Calculated properties

Within r2SCAN, substitutional C on the Si site complexed with substitutional C on the Si site in beta-trisilicon tetranitride (charge -4, C1 but nearly Cs symmetry, local vibrational mode: the 5th highest of 5 found about its light atoms, in a phonon gap) (remark: the structure may be metastable in r2SCAN; further local modes may be missing; may lie within the host's longitudinal optical band) is found to have a mode kinetic energy fraction on N at 1.43 Å from the defect C atom (higher value of 2 such neighbors) of 0.21, a kinetic energy distribution (KED) fraction for the more weakly contributing of 2 N atoms located 1.43 Å from the defect C of 0.17, an E_kin(atom)/E_kin(mode) for the defect C nearest to N of 0.11, a KE(C)/KE(mode) for the defect C nearest C of 0.10, a largest single-atom fractional contribution to the kinetic energy of the mode among 3 nearby silicon atoms of 0.09 and a mode kinetic energy fraction on the 2nd-largest contributor of 3 nearby Si atoms of 0.08. The reaction O-H* + O-WF5* → (O)2WF4* + HF (later ligand exchange; following O-H* + WF6 → O-WF5* + HF; the grafted W is bonded to one O of the surface) on hydroxylated α-Al2O3(0001), with 15.3 bridging OH per nm² (1.37 nm² cell) was studied in RPBE//r2SCAN+rVV10 (remark: r2SCAN+rVV10 missed its lab check on barriers), where its activation barrier equals 1.82 eV and its reverse barrier from the adsorbed products equals 1.80 eV. Within r2SCAN+rVV10, interstitial N at the coincidence interface of Al-terminated θ-CuAl2(001) with two sheets of graphene (1.08 nm² per solute atom, 3:20 coincidence of surface unit cells, 15° in-plane rotation, strain in graphene of 3.5% and -0.4%) (remark: the same calculation in r2SCAN missed its lab check; an idealized interface, with no sites tried inside the graphene; may not be fully relaxed) is found to have a Rice-Wang strengthening energy per solute atom (negative if embrittling) with the solute on the graphene fracture surface of 5.48 eV and a change in the work of separation per area (solute on the graphene fracture surface) of 0.82 J/m². Substitutional O on the C site complexed with a vacancy on the C sublattice in 4H-carborundum (4H polytype, charge +1, spin 1/2, on the hexagonal site of C and the quasi-cubic site of C, about Cs symmetry, nucleus: O with 3 Si at 1.84 to 1.85 Å, part of the defect, 3.71 Å from the atom with the most spin) was studied in HSE06, where its isotropic hyperfine interaction with the oxygen-17 nucleus equals 4.20 MHz, its b(¹⁷O) in A∥ = a + 2b equals 0.30 MHz, its oxygen-17 quadrupole coupling constant (QCC) equals 6.37 MHz, its EFG asymmetry parameter η equals 0.01, its ∫(ρ↑ − ρ↓) dV over the atom's Voronoi cell equals -0.004 electrons and its Np↑ − Np↓ in the atom's PAW sphere equals -0.002 electrons. Within r2SCAN-D4//ωB97X-D3(BJ), electron-impact ion-pair formation from gas-phase SF₄Br giving SF₄⁺ and Br⁻ (remark: not checked against measurements; a species has a lower, rearranged form; the neutral has a lower form) is found to have a thermochemical threshold at 0 K of 7.80 eV. One N2 molecule in amorphous SiO2 of ordinary density, built by bond switching (at one cell's bottleneck, in a ring of 8 Si and 8 O atoms, centred 2.03 Å from the nearest atom of the undisturbed glass, closest contact N to O 2.52 Å) was studied in transition-state theory on r2SCAN+rVV10 (remark: this method missed its lab check on average over such films; the glass is a bond-switching model; the top is approximate, as no saddle converged; uncertain by an order of magnitude or more; this model of silica is too open, and so too permeable), where its log10 permeability coefficient (mol m⁻¹ s⁻¹ Pa⁻¹) for that cell at 25 °C, dilute gas equals -32.5, its log10 permeability coefficient (mol m⁻¹ s⁻¹ Pa⁻¹) for that cell at 200 °C, dilute gas equals -26.0, its log10 permeability coefficient (mol m⁻¹ s⁻¹ Pa⁻¹) for that cell at 400 °C, dilute gas equals -22.7 and its log10 permeability coefficient (mol m⁻¹ s⁻¹ Pa⁻¹) for that cell at 900 °C, dilute gas equals -19.2. Within r2SCAN+rVV10, the short-circuited V/KNbO₃/V heterostructure (tetragonal P4mm film, all layers (001)-oriented) (17 cation planes thick, ending in NbO2, bcc V strained to fit the film, abrupt single-domain model, at the interface that the polarization points away from) (remark: not checked against measurements; the electrode is strained by up to 5.8%) is found to have an area-normalised count of contacts from film oxygen to electrode vanadium of 12.7 per nm², a minimum d(O–V) across the interface (film O, electrode V) of 1.97 Å, an average O(film)–V(electrode) contact distance of 1.97 Å, an area-normalised count of contacts from film niobium to electrode vanadium of 31.7 per nm², a minimum d(Nb–V) across the interface (film Nb, electrode V) of 2.88 Å and an average Nb(film)–V(electrode) contact distance of 3.02 Å. the reaction CH2NH2* → CH2NH* + H* on Si-terminated TaSi2(10-12) was studied in harmonic transition-state theory on optB88-vdW//rev-vdW-DF2 (remark: the same calculation in rev-vdW-DF2 missed its lab check on barriers; the surface itself rearranges), where its base-10 logarithm of the per-site reverse rate constant in s⁻¹ at 300 °C and unit coverages equals 1.9.